RhCo3Pt, (11-20) film, about 8 Å thick by BEEF-vdW → density of states within about 0.2 eV of the Fermi level 1.216 states/eV per atom, spin polarisation near the Fermi level -38.73 %, largest spin moment on one atom 1.939 μB
PdSnSe2 (R-3m) by hybrid DFT (HSE06) → density of states within about 0.2 eV of the Fermi level 0.510 states/eV per atom, mean Fermi velocity 7.734 10⁵ m/s
Zr3Au2In (P4/mmm) by r2SCAN+SOC → density of states within about 0.2 eV of the Fermi level 0.848 states/eV per atom
(100)-oriented Cu8 Si1 surface (No. 139), 15.0 Å slab by r2SCAN+D3(BJ)-ATM → density of states within about 0.2 eV of the Fermi level 0.288 states/eV per atom
(001)-oriented In2 La1 Rh1 surface (No. 63), 11.9 Å slab by DFT (r2SCAN) → density of states within about 0.2 eV of the Fermi level 0.626 states/eV per atom
Pd2 Sc1 Ti1 (No. 123) by SOGGA → density of states within about 0.2 eV of the Fermi level 1.141 states/eV per atom, mean Fermi velocity 3.220 10⁵ m/s
YIrSi3 (I4mm), (100) surface, 8.3 Å film by DFT-LDA → density of states within about 0.2 eV of the Fermi level 0.413 states/eV per atom
(100)-oriented Cu1 Ni1 Sc1 surface (No. 63), 5.9 Å slab by DFT (r2SCAN) → density of states within about 0.2 eV of the Fermi level 0.590 states/eV per atom
Nb2CrRu (P4/mmm) by LDA (VWN) → density of states within about 0.2 eV of the Fermi level 0.483 states/eV per atom, mean Fermi velocity 3.596 10⁵ m/s
Nb2V2C3 (C2/m), (001) surface, 14.9 Å film by SOGGA → density of states within about 0.2 eV of the Fermi level 0.570 states/eV per atom
(0001)-oriented B1 La2 Pd6 surface (No. 166), 10.3 Å slab by r2SCAN+SOC → density of states within about 0.2 eV of the Fermi level 0.304 states/eV per atom
AuCu2In4, (100) film, about 11 Å thick (on the ordered crystal's own axes), with Ag for the outermost In by hybrid DFT (HSE06) (remark: doubtful) → density of states within about 0.2 eV of the Fermi level 0.374 states/eV per atom